DFT results

[rev-vdW-DF2] surface reaction cyclo[C(C(CH3)2)CHCHC(CH3)CHCH](a) → cyclo[C(C(CH2)(CH3))CHCHC(CH3)CHCH](a) + H(a) on the Ru(10-11) facet: breaking C-H bond distance at the TS = 1.44 angstrom, ν‡ (magnitude of the imaginary frequency, fixed slab) = 680 1/cm, net charge on the adsorbate at the saddle point (Bader partitioning) = -0.50 e, change in forward activation energy on including zero-point energy = -0.14 eV
[rev-vdW-DF2] CHCHCHCHC(CH)O* + O* → CHCHCHCHC(C)O* + OH* step on the (211) surface of Ir: breaking C-H bond distance at the TS = 1.42 angstrom, TS H···O distance (bond formation) = 1.23 angstrom, ν‡ (magnitude of the imaginary frequency, fixed slab) = 1495 1/cm, net charge on the adsorbate at the saddle point (Bader partitioning) = -1.29 e, change in forward activation energy on including zero-point energy = -0.15 eV
[rev-vdW-DF2] cyclo[C(CHCH2)CHCHCHCH]* + O* → cyclo[C(CHCH)CHCHCHCH]* + OH* on Rh(111): breaking C-H bond distance at the TS = 1.44 angstrom, TS H···O distance (bond formation) = 1.31 angstrom, ν‡ (magnitude of the imaginary frequency, fixed slab) = 1676 1/cm, net charge on the adsorbate at the saddle point (Bader partitioning) = -0.95 e, change in forward activation energy on including zero-point energy = -0.21 eV
[rev-vdW-DF2] CH2NH* dissociation to CHNH* + H* at the (321) surface of molybdenum: breaking C-H bond distance at the TS = 1.66 angstrom, ν‡ (magnitude of the imaginary frequency, fixed slab) = 906 1/cm, net charge on the adsorbate at the saddle point (Bader partitioning) = -1.02 e, change in forward activation energy on including zero-point energy = -0.13 eV
[rev-vdW-DF2] reaction Co(acac)3* → Co(CH3C(O)CHC(CH2)O)(acac)2* + H* on Co/Si-terminated CoSi(100), acac: acetylacetonate: breaking C-H bond distance at the TS = 1.65 angstrom, ν‡ (magnitude of the imaginary frequency, fixed slab) = 764 1/cm, net charge on the adsorbate at the saddle point (Bader partitioning) = -1.12 e, change in forward activation energy on including zero-point energy = -0.13 eV
[rev-vdW-DF2] reaction Ti(N(CH3)2)4* → Ti(CH3NCH2)(N(CH3)2)3* + H* on Si-terminated C54-TiSi2(111) precovered with 17.6 Ti per nm², 1.82 nm² surface supercell (remark: the barrier may be too high, as the path starts above the reactants' lowest state; the program warned about an electronic state): breaking C-H bond distance at the TS = 1.35 angstrom, ν‡ (magnitude of the imaginary frequency, fixed slab) = 566 1/cm, net charge on the adsorbate at the saddle point (Bader partitioning) = -1.64 e, change in forward activation energy on including zero-point energy = -0.16 eV
[rev-vdW-DF2] C2H4* dissociation to CH2CH* + H* at the (111) surface of copper: breaking C-H bond distance at the TS = 1.81 angstrom, ν‡ (magnitude of the imaginary frequency, fixed slab) = 975 1/cm, net charge on the adsorbate at the saddle point (Bader partitioning) = -0.36 e, change in forward activation energy on including zero-point energy = -0.20 eV
[rev-vdW-DF2] reaction (EtCp)* → cyclo[C(CHCH3)CHCHCHCH]* + H* on Si-terminated IrSi(011) (axes b < a < c): breaking C-H bond distance at the TS = 1.41 angstrom, ν‡ (magnitude of the imaginary frequency, fixed slab) = 746 1/cm, net charge on the adsorbate at the saddle point (Bader partitioning) = -0.81 e, change in forward activation energy on including zero-point energy = -0.16 eV
[rev-vdW-DF2] reaction CH3C(CH2)C(CH3)CH3* → dmbd* + H* on Al-terminated RuAl(100), dmbd: 2,3-dimethylbutadiene: breaking C-H bond distance at the TS = 1.49 angstrom, ν‡ (magnitude of the imaginary frequency, fixed slab) = 1381 1/cm, net charge on the adsorbate at the saddle point (Bader partitioning) = -1.36 e, change in forward activation energy on including zero-point energy = -0.16 eV
[rev-vdW-DF2] splitting of chemisorbed CH3NH2 into adsorbed CH2NH2 and a hydrogen adatom on Al-terminated Al3Ta(110): breaking C-H bond distance at the TS = 1.50 angstrom, ν‡ (magnitude of the imaginary frequency, fixed slab) = 1363 1/cm, net charge on the adsorbate at the saddle point (Bader partitioning) = -0.75 e, change in forward activation energy on including zero-point energy = -0.18 eV
[rev-vdW-DF2] CH3C(CH3)C(CH3)CH3* ⟶ CH3C(CH2)C(CH3)CH3* + H* dissociation on the mixed Ru/Si-terminated (110) facet of RuSi (CsCl type): breaking C-H bond distance at the TS = 1.66 angstrom, ν‡ (magnitude of the imaginary frequency, fixed slab) = 786 1/cm, net charge on the adsorbate at the saddle point (Bader partitioning) = -0.21 e, change in forward activation energy on including zero-point energy = -0.13 eV
[rev-vdW-DF2] the reaction CH* → C* + H* on Si-terminated MnP-type RhSi(011) (axes b < a < c): breaking C-H bond distance at the TS = 1.65 angstrom, ν‡ (magnitude of the imaginary frequency, fixed slab) = 866 1/cm, net charge on the adsorbate at the saddle point (Bader partitioning) = -1.48 e, change in forward activation energy on including zero-point energy = -0.13 eV